First-principles data

(100) TiO2/SnO2 SL (anatase), alternating 2 and 2 cation planes, zero stress by r2SCAN+rVV10 (remark: not checked against measurements) -> energy relative to 0.5 anatase TiO2 + 0.5 rutile SnO2 224.3 meV per formula unit